With MS-PBEl, we obtain for Ba2IrN6 [No. 225] a density of states within about 0.2 eV of the Fermi level of 1.242 states/eV per atom.

With DFT-LDA, we obtain for In2GaSbAs4 [I-42m] a density of states within about 0.2 eV of the Fermi level of 0.275 states/eV per atom.